Si migration along the Si⁰–Si²⁺–O path at the Si(111)/SiO₂ interface (model A, entry 17, Si–Si = 2.35 Å, ∠Si–O–Si = 135°) was studied in PET-MAD (a learned potential), where its E_f (relative to the atom in c-Si) equals 3.50 eV and its hopping barrier equals 0.0886 eV.

Within PET-MAD (a learned potential), the jump of phosphorus along O–Si(IV)–O around site 128 in model D of amorphous SiO₂ (∠Si–O–Si = 150° and 133°) is found to have an E_f (relative to the atom in c-Si) of 4.69 eV and a hopping barrier of 1.83 eV.